First-principles data

the dissociation of adsorbed O2 into 2 O adatoms on Ir(211) at a Cp coverage of 1.6 nm⁻² (periodic surface cell of 1.82 square nanometres) was studied in harmonic transition-state theory on optB88-vdW//rev-vdW-DF2 (remark: the same calculation in rev-vdW-DF2 missed its lab check on clean surfaces' barriers; any barrier to entering the layer is left out), where its log10 of the reaction probability per collision from the gas (300 °C, if the layer doesn't block it) equals 0.0.
Within harmonic transition-state theory on r2SCAN+rVV10//rev-vdW-DF2, the loss of one H atom from adsorbed BH3 to the Mo(321) surface, leaving BH2* and H*, at a fluorine precoverage of 10.8 atoms per nm² (periodic surface cell of 1.11 square nanometres) (remark: the same calculation in rev-vdW-DF2 missed its lab check on clean surfaces' barriers; any barrier to entering the layer is left out) is found to have a log10 of the reaction probability per collision from the gas (300 °C, if the layer doesn't block it) of 0.0.
Within harmonic transition-state theory on RPBE//rev-vdW-DF2, the reaction SiH2Cl2* → SiHCl2* + H* on Si-terminated tetragonal WSi2(112) precovered with 14.5 F per nm² (1.24 nm² cell) (remark: the layer has a lower arrangement that the search missed; the surface itself rearranges; counts from the reactant's rearranged layer; may include a further rebuilding of the surface) is found to have a log10 of the reaction probability per collision from the gas (300 °C, if the layer doesn't block it) of -23.5.
the reaction Ru(CH2CHCHCH2)(PhEt)* → Ru(PhEt)* + CH2CHCHCH2* on Ru(10-15) precovered with 11.8 H per nm² (1.69 nm² cell, PhEt: ethylbenzene) was studied in harmonic transition-state theory on r2SCAN+rVV10//rev-vdW-DF2 (remark: the same calculation in rev-vdW-DF2 missed its lab check on clean surfaces' barriers; may be too fast, as any rise to the separated fragments isn't counted), where its log10 of the reaction probability per collision from the gas (300 °C, if the layer doesn't block it) equals 0.0.
the reaction SiHCl3* → SiHCl2* + Cl* on Si-terminated tetragonal MoSi2(112) precovered with 19.4 Mo per nm² (1.24 nm² cell) was studied in harmonic transition-state theory on RPBE//rev-vdW-DF2 (remark: no saddle was found on the path; further bonds break past the saddle), where its log10 of the reaction probability per collision from the gas (300 °C) equals -6.2.
Within harmonic transition-state theory on r2SCAN+rVV10//rev-vdW-DF2, the reaction Ti(C6H6)2* → Ti(cyclo[CCHCHCHCHCH])(C6H6)* + H* on Si-terminated C54-TiSi2(111) precovered with 13.2 H per nm² (1.82 nm² cell) (remark: the same calculation in rev-vdW-DF2 missed its lab check on clean surfaces' barriers; the layer has a lower arrangement that the search missed; the surface itself rearranges; counts from the reactant's rearranged layer; the search may have missed a lower arrangement of the layer; may include a further rebuilding of the surface; any barrier to entering the layer is left out; may be too fast, as any rise to the separated fragments isn't counted) is found to have a log10 of the reaction probability per collision from the gas (300 °C, if the layer doesn't block it) of -5.7.
Within harmonic transition-state theory on r2SCAN+rVV10//rev-vdW-DF2, the reaction Ti(N(CH3)2)2Cl2* → Ti(CH3NCH2)(N(CH3)2)Cl2* + H* on Al-terminated Al3Ti(110) precovered with 7.1 CH3 per nm² (periodic surface cell of 1.4 square nanometres) (remark: the same calculation in rev-vdW-DF2 missed its lab check on clean surfaces' barriers; the layer has a lower arrangement that the search missed; the program warned about an electronic state; the search may have missed a lower arrangement of the layer; the layer is metastable; may be too fast, as any rise to the separated fragments isn't counted) is found to have a log10 of the reaction probability per collision from the gas (300 °C, if the layer doesn't block it) of -17.5.
SiH3Cl* → SiH3* + Cl* on Co/Si-terminated CoSi(100) with 8.5 Cl/nm² preadsorbed (periodic surface cell of 1.17 square nanometres) was studied in harmonic transition-state theory on optB88-vdW//rev-vdW-DF2 (remark: the same calculation in rev-vdW-DF2 missed its lab check on clean surfaces' barriers; the saddle has no imaginary mode on a rigid slab; the layer rearranges into a higher form than its reference, and a lower one may exist), where its log10 of the reaction probability per collision from the gas (300 °C, if the layer doesn't block it) equals -34.1.
the dissociation of adsorbed SiH3N(CH3)2 into adsorbed N(CH3)2 and SiH3 on the Ni/Si-terminated NiSi(111) surface bearing 1.3 N,N'-diisopropylacetamidinate (iPr-amd) per nm² (1.54 nm² cell, iPr-amd: N,N'-diisopropylacetamidinate) was studied in harmonic transition-state theory on rev-vdW-DF2 (remark: this method missed its lab check on clean surfaces' barriers; only an estimate, as no saddle converged; may be too fast, as any rise to the separated fragments isn't counted), where its log10 of the reaction probability per collision from the gas (300 °C, if the layer doesn't block it) equals -2.5.
Within harmonic transition-state theory on RPBE//rev-vdW-DF2, H loss from Si3H8* to give SiH3SiHSiH3* and H* on the Si-terminated (110) facet of Mo3Si already carrying 8.9 Cl adatoms per nm² (periodic surface cell of 1.35 square nanometres) (remark: the saddle has no imaginary mode on a rigid slab; the layer rearranges into a higher form than its reference, and a lower one may exist; the barrier may be too low, as DFT didn't follow the whole path; the saddle is mainly another motion than the bond's breaking) is found to have a log10 of the reaction probability per collision from the gas (300 °C, if the layer doesn't block it) of -41.3.
breakdown of Rh(CH2CHCH2)(CO)2* into Rh(CH2CHCH2)(CO)* and CO* on an Rh(111) surface carrying a preadsorbed O layer of 7.9 atoms per nm² (periodic surface cell of 1.01 square nanometres) was studied in harmonic transition-state theory on RPBE//rev-vdW-DF2 (remark: the saddle has no imaginary mode on a rigid slab; the layer rearranges into a higher form than its reference, and a lower one may exist; the search may have missed a lower arrangement of the layer; may be too fast, as any rise to the separated fragments isn't counted), where its log10 of the reaction probability per collision from the gas (300 °C, if the layer doesn't block it) equals -9.9.
Within harmonic transition-state theory on rev-vdW-DF2, Si2H6(ads) → SiH3SiH2(ads) + H(ads) over Cl-precovered (7.2 per nm²) Ru/Si-terminated RuSi(110) of the CsCl type (periodic surface cell of 0.97 square nanometres) (remark: this method missed its lab check on clean surfaces' barriers; the surface itself rearranges; the layer rearranges into a higher form than its reference, and a lower one may exist; any barrier to entering the layer is left out) is found to have a log10 of the reaction probability per collision from the gas (300 °C, if the layer doesn't block it) of 0.0.
the dissociation of RuCl2(CO)3* into RuCl2(CO)2* and CO* on the Al-terminated RuAl(100) slab precovered by C2H5 at 3.7 per nm² (periodic surface cell of 1.07 square nanometres) was studied in harmonic transition-state theory on optB88-vdW//rev-vdW-DF2 (remark: the same calculation in rev-vdW-DF2 missed its lab check on clean surfaces' barriers; may be too fast, as any rise to the separated fragments isn't counted), where its log10 of the reaction probability per collision from the gas (300 °C, if the layer doesn't block it) equals 0.0.
Within harmonic transition-state theory on optB88-vdW//rev-vdW-DF2, the reaction SiH3CH3* → CH3* + SiH3* on Si-terminated PtSi(011) (axes b < a < c) precovered with 4.4 PF3 per nm² (periodic surface cell of 1.58 square nanometres) (remark: the same calculation in rev-vdW-DF2 missed its lab check on clean surfaces' barriers; counts from the reactant's rearranged layer; the search may have missed a lower arrangement of the layer) is found to have a log10 of the reaction probability per collision from the gas (300 °C, if the layer doesn't block it) of -12.3.
the splitting of surface-bound NiCl2 into surface-bound NiCl and Cl on the Al/Ni-terminated (110) face of NiAl already carrying 5.3 C2H5 adsorbates per square nanometer (periodic surface cell of 0.94 square nanometres) was studied in harmonic transition-state theory on r2SCAN+rVV10//rev-vdW-DF2 (remark: the same calculation in rev-vdW-DF2 missed its lab check on clean surfaces' barriers; the layer has a lower arrangement that the search missed; the saddle has no imaginary mode on a rigid slab; counts from the reactant's rearranged layer; the top may be too high, as its layer is in a higher form than the reactant's), where its log10 of the reaction probability per collision from the gas (300 °C, if the layer doesn't block it) equals 0.0.